Simulation summary

When Ir3 La2 Ru1 Sb4 (space group #115) is calculated with DFT-r2SCAN, the 5d-projected electron count per Ir site in the occupied bands is 8.2, the centre of gravity of the occupied Ir 5d states with respect to the Fermi energy is -3.10 eV, the 5s-projected electron count per Sb site in the occupied bands is 1.5, the centre of gravity of the occupied Sb 5s states with respect to the Fermi energy is -10.50 eV, the 5p-projected electron count per Sb site in the occupied bands is 3.2 and the centre of gravity of the occupied Sb 5p states with respect to the Fermi energy is -4.32 eV.
We ran r2SCAN+rVV10 on Au4 Fr1 P2 Rb1 (space group #119) and found that its 4p-projected electron count per Rb site in the occupied bands is 6.0, its band center ε_4p − E_VBM of occupied Rb states is -12.01 eV, its 5d-projected electron count per Au site in the occupied bands is 9.7, its band center ε_5d − E_VBM of occupied Au states is -3.80 eV, its 3p-projected electron count per P site in the occupied bands is 4.2 and its band center ε_3p − E_VBM of occupied P states is -2.90 eV.
When Bi1 H1 Rb2 Zn1 (space group #11) is calculated with r2SCAN+rVV10, the 6p-projected electron count per Bi site in the occupied bands is 4.6, the band center ε_6p − E_VBM of occupied Bi states is -0.91 eV, the 1s-projected electron count per H site in the occupied bands is 1.6 and the band center ε_1s − E_VBM of occupied H states is -3.68 eV.
When Ca6PtAu (space group Amm2) is calculated with DFT-r2SCAN, the 5d-projected electron count per Pt site in the occupied bands is 9.5, the centre of gravity of the occupied Pt 5d states with respect to the Fermi energy is -3.15 eV, the 5d-projected electron count per Au site in the occupied bands is 9.8 and the centre of gravity of the occupied Au 5d states with respect to the Fermi energy is -4.92 eV.